Simulation summary

Compound  Symmetry  Case  Functional  Remark  Result
AlFe  -  (110) thin film, about 8 Å thick, with Sn for the outermost Al  PBEsol  -  density of states within about 0.2 eV of the Fermi level 0.963 states/eV per atom; spin polarisation near the Fermi level -49.47 %; largest spin moment on one atom 2.333 μB
Ca2SrPBi  P4/mmm  -  PBE  doubtful  density of states within about 0.2 eV of the Fermi level 0.050 states/eV per atom
L10 CuNi(110)  -  10.6 Å film  BLYP  doubtful  density of states within about 0.2 eV of the Fermi level 1.456 states/eV per atom
orthorhombic NiGe  Pnma  (001) surface, 11.7 Å film  LDA  -  density of states within about 0.2 eV of the Fermi level 0.506 states/eV per atom
tetragonal CoFeB2  I-4m2  -  PBEsol  -  density of states within about 0.2 eV of the Fermi level 0.556 states/eV per atom; spin polarisation near the Fermi level -43.87 %; largest spin moment on one atom 1.431 μB
orthorhombic ZrSrTe6  Amm2  nanosheet, 2 layers  PBE+D3(BJ)  -  density of states within about 0.2 eV of the Fermi level 0.357 states/eV per atom
CrO2  -  (100) thin film, about 9 Å thick, with S for the outermost O  PBEsol  -  density of states within about 0.2 eV of the Fermi level 0.367 states/eV per atom; spin polarisation near the Fermi level 93.42 %; largest spin moment on one atom 2.432 μB
ZrN  P63/mmc  -  PBEsol  -  density of states within about 0.2 eV of the Fermi level 0.301 states/eV per atom
NbTa  Cmmm  (100) surface, 8.2 Å film  PBE  -  density of states within about 0.2 eV of the Fermi level 0.898 states/eV per atom
tetragonal Al4CuRu(101)  P4/mmm  10.0 Å film  PBEsol  doubtful  density of states within about 0.2 eV of the Fermi level 0.476 states/eV per atom
MoPI  P63mc  sheet, 2 layers  LDA  -  density of states within about 0.2 eV of the Fermi level 0.472 states/eV per atom
orthorhombic TiZrGe2Si2(110)  F222  6.6 Å film  PBEsol  -  density of states within about 0.2 eV of the Fermi level 0.497 states/eV per atom
tetragonal FeLiP(100)  P4/nmm  7.4 Å film  PBE  doubtful  density of states within about 0.2 eV of the Fermi level 0.797 states/eV per atom
rhombohedral TaS2  R-3m  -  LDA  -  density of states within about 0.2 eV of the Fermi level 0.483 states/eV per atom
hexagonal MoTiCS(11-20)  P-6m2  8.0 Å film  PBEsol  -  density of states within about 0.2 eV of the Fermi level 0.621 states/eV per atom
PtNiGeSi  P21/m  (010) surface, 7.2 Å film  PBEsol  -  density of states within about 0.2 eV of the Fermi level 0.555 states/eV per atom
trigonal Pb3Sn2Si3(11-20)  P3m1  6.6 Å film  r2SCAN  -  density of states within about 0.2 eV of the Fermi level 0.262 states/eV per atom
monoclinic MoW6(110)  C2/m  13.0 Å film  r2SCAN  -  density of states within about 0.2 eV of the Fermi level 0.609 states/eV per atom
tetragonal Ni2LuB2C  I4/mmm  -  PBEsol  -  density of states within about 0.2 eV of the Fermi level 0.488 states/eV per atom
TiVO4  Cmmm  (100) surface, 6.4 Å film  PBE  doubtful  density of states within about 0.2 eV of the Fermi level 0.181 states/eV per atom; spin polarisation near the Fermi level 98.74 %
CrP  -  (100) thin film, about 8 Å thick, with Sb for the outermost P  r2SCAN  -  density of states within about 0.2 eV of the Fermi level 0.704 states/eV per atom; spin polarisation near the Fermi level 15.15 %; largest spin moment on one atom 1.802 μB
trigonal AlCo2Si2(0001)  P-3m1  13.9 Å film  PBE  -  density of states within about 0.2 eV of the Fermi level 0.284 states/eV per atom
B1 HfC(110)  -  14.5 Å film  LDA  -  density of states within about 0.2 eV of the Fermi level 0.315 states/eV per atom
Ti2CN  R-3m  (11-20) surface, 9.0 Å film  r2SCAN  -  density of states within about 0.2 eV of the Fermi level 0.433 states/eV per atom